DFT results

Pt₅Rh₅Mo₂ [#12] by r²SCAN → L* (CIELAB colour) 89, a* coordinate in CIELAB color space 0.00, colour coordinate b* 1, CIE 1976 a,b chroma 1
Ga₉Pt₂Tm₃ [#71] by r²SCAN → atomic volume 17.8 Å3/atom